- chalcopyrite ZnSiP2 (I-42d), Ru substituting for Zn, 10% Ru: r²SCAN cell length a 5.388 Å, unit-cell edge length c 10.40 Å, average nearest-neighbor distance at the 4-coordinate dopant site 2.296 Å, relative change in volume per atom -0.284 %
- Cu2Al3 (P-3m1, no. 164), beryllium substituting for aluminum (BeAl) (6-fold site), site fraction 1/18: r²SCAN cell length a 4.085 Å, unit-cell edge length c 4.958 Å, average nearest-neighbor distance at the 6-coordinate dopant site 2.413 Å, relative change in volume per atom -1.500 %
- LaFeIn5 (P4/mmm, no. 123): GGA-PBEsol (remark: not the ground state) cell length a 4.617 Å, unit-cell edge length c 7.579 Å
- CaMn2As2 (P-3m1, no. 164), phosphorus substituting for arsenic (PAs), site fraction 1/12: r²SCAN cell length a 4.213 Å, unit-cell edge length c 6.953 Å, average nearest-neighbor distance at the 4-coordinate dopant site 2.485 Å, relative change in volume per atom -0.767 %
- Zr4ZnIn (C2/m, no. 12): r²SCAN cell length a 10.67 Å, b-axis lattice constant 3.818 Å, unit-cell edge length c 6.637 Å, crystal density 7.041 g/cc, mean NN distance 2.973 Å, conventional unit cell angle β 108.0 degrees
- InHBr (C2/m, no. 12): GGA-PBEsol cell length a 17.65 Å, b-axis lattice constant 4.372 Å, unit-cell edge length c 4.634 Å, crystal density 3.766 g/cc, mean NN distance 2.235 Å, conventional unit cell angle β 105.2 degrees
- BaMg2As2 (I4/mmm, no. 139): HSE cell length a 4.328 Å, unit-cell edge length c 13.77 Å, crystal density 4.323 g/cc, mean NN distance 2.855 Å, shortest interatomic distance d_min 2.672 Å
- MnCu4S5 (I-4, no. 82): GGA-PBEsol cell length a 8.088 Å, unit-cell edge length c 5.121 Å, crystal density 4.653 g/cc, mean NN distance 2.167 Å, shortest interatomic distance d_min 2.124 Å